First-principles data

| compound | space group | case | theory | remark | result |
|---|---|---|---|---|---|
| Y₃PdAg₂ | P3̄m1, #164 | - | MACE-MPA-0 (machine-learned potential) | - | GH 30.13 GPa; Hill Young's modulus EH 78.85 GPa; elastic modulus C11 109.5 GPa; elastic modulus C12 50.92 GPa; elastic modulus C13 46.54 GPa; elastic modulus C33 110.1 GPa |
| CePdGa₆ | P4/mmm, #123 | Ge substituting for Ga (next to 5 Ga), 1/24 substitution | PET-OMat-S (machine-learned potential) | - | energy of substitution 0.2 eV |
| Ta₄MoSi₃C₈ | P3m1, #156 | - | LDA | - | density of electronic states g(E) within roughly 0.4 eV on either side of the Fermi level 0.435 states/eV per atom |
| ordered Ba₁.₅Ca₀.₅ZnNSb | Pm, #6 | - | optB88-vdW | doubtful: it includes the strain energy of another functional's geometry | heat of formation -0.9 eV atom⁻¹ |
| Ta4AlSi | P4/mcc | Nb substituting for Ta, 1 in 16 | r2SCAN | - | density of electronic states g(E) within roughly 0.4 eV on either side of the Fermi level 0.556 states/eV per atom |
| GeSiN₂O | Pc, #7 | S substituting for N (site 1 of 4), 1/16 substitution | HSE06 | doubtful: two programs disagree under PBEsol | energy of substitution 4.0 eV |
| MgHg4Zn3S8 | P3m1 | neutral Hg vacancy (site 4 of 4), 48-atom cell, from the pure elements | AM05 | doubtful: it includes the strain energy of another functional's geometry | ΔEf 2.5 eV |
| Sr₉Al₈SnSi₁₈ | P1, #1 | middle impurity pair | PBEsol | doubtful | energy change ΔE on forming the pair from isolated defects 0.125 eV |
| CoNi₄Cu₃ | P2/m, #10 | - | HSE06 | - | density of electronic states g(E) within roughly 0.4 eV on either side of the Fermi level 0.261 states/eV per atom; degree of spin polarisation around EF -21.82 %; highest spin magnetic moment among all atomic sites 2.116 μ_B |
| TiMoAl₄ | I4̄m2, #119 | Mn substituting for Mo, 1/4 substitution | r2SCAN | - | unit-cell parameter a 3.913 Å; c 23.92 Å; avg. dopant–NN distance (12 neighbors) 2.774 Å; per-atom volume change ΔV/V0 -0.136 % |
| Ca₂AsI | R3̄m, #166 | neutral F in an interstitial position, supercell of 28 atoms | LDA | - | theoretical maximum gap around the Fermi energy 1.510 eV; theoretical occupied-unoccupied gap 0.000 eV |
| Sc₂RuNi(110) surface | Fm3̄m, #225 | 8.9 Å thick film | PBEsol | - | theoretical bandgap energy 0.0 eV |
| SrAs | Immm | (100) surface, 9.1 Å film | HISS | - | theoretical minimum direct energy gap 1.106 eV |
| CrGa₂AlO₆ | R3, #146 | neutral Al-on-Cr antisite, 40-atom cell, μi = μi(pure element) | r2SCAN+rVV10 | - | ΔEf -2.2 eV |
| Au₅Ag₆Sn | Immm, #71 | neutral vacancy on the Au sublattice (site 2 of 3), supercell of 36 atoms | PBEsol | - | density of electronic states g(E) within roughly 0.4 eV on either side of the Fermi level 0.287 states/eV per atom |
| BaMgAuSi2 | F222 | - | OFR2 | - | theoretical bandgap energy 0.0 eV |
| H₆AlO₄I | C2/c, #15 | S substituting for I, 1/4 substitution | r2SCAN+D3(BJ)-ATM | doubtful: it includes the strain energy of another functional's geometry | energy of substitution 2.5 eV |
| ordered Rb₂MgI₀.₅Cl₀.₅Br₃ | C2/m, #12 | - | HSE06 | - | ΔE_mix vs. Immm Rb₂MgClBr₃ and Immm Rb₂MgIBr₃ -0.538 meV per atom |
| ordered Ga₀.₇₅Al₀.₂₅P₀.₃₇₅As₀.₆₂₅ | Pm, #6 | neutral P-on-As antisite (site 2 of 5), supercell of 32 atoms | r2SCAN | - | average outward displacement of the defect's nearest neighbors -0.057 Å; largest displacement of a host atom 0.059 Å |
| TiRhAl₅ | P4/mmm, #123 | neutral vacancy on the Ti sublattice, 28-atom cell, μi = μi(pure element) | PBEsol | - | ΔEf 1.5 eV |
| TaFeTe2 | P3m1 | sheet, 1 layer | HSE06+D3(BJ) | doubtful: it includes the strain energy of another functional's geometry | heat of formation 0.0 eV atom⁻¹ |
| ordered CdS₀.₄Se₀.₆(100) surface | Imm2, #44 | 8.5 Å thick film | r2SCAN | - | surface energy 0.4 J/m^2 |
| Pd₅Ni₇ | C2/m, #12 | - | MEAM (force field) | - | cell volume per atom 13 Å3/atom |
| CaPd₂P₂ | P2/m, #10 | neutral B in an interstitial position, supercell of 30 atoms | HSE06 | - | density of electronic states g(E) within roughly 0.4 eV on either side of the Fermi level 0.223 states/eV per atom |
| Sc₂CuGa₂(010) surface | C2/m, #12 | 8.2 Å thick film | HSE06 | doubtful: it includes the strain energy of another functional's geometry | surface energy 1.6 J/m^2 |
| Heusler ScPd2Al | Fm-3m | Ga substituting for Al, 1 in 8 | PBEsol | - | density of electronic states g(E) within roughly 0.4 eV on either side of the Fermi level 0.510 states/eV per atom |
| GaAlSTe₂ | Cc, #9 | - | MS1 | - | hole effective mass (harmonic mean over directions) 0.514 m_0 |
| PdCu(112̄0) surface | R3̄m, #166 | 9.4 Å thick film | r2SCAN+SOC | doubtful | density of electronic states g(E) within roughly 0.2 eV on either side of the Fermi level 0.416 states/eV per atom |
| ordered Hf₁.₅Ti₀.₅BiP(112̄0) surface | P3m1, #156 | 5.6 Å thick film | HSE06 | doubtful | theoretical bandgap energy 0.2 eV |
| CaAg₃In(100) surface | I4mm, #107 | 4.1 Å thick film | rev-vdW-DF2 | - | WF 3.6 eV |
| Mg3PtGa3Ge2 | P-62m | (10-10) surface, 17.5 Å film | r2SCAN | - | density of electronic states g(E) within roughly 0.2 eV on either side of the Fermi level 0.235 states/eV per atom |
| CsAgCl₃ | I4/mmm, #139 | Ba substituting for Cs, 1/6 substitution | HSE06 | doubtful: a missing or small moment may come from starting with too little spin, or none | density of electronic states g(E) within roughly 0.4 eV on either side of the Fermi level 0.182 states/eV per atom |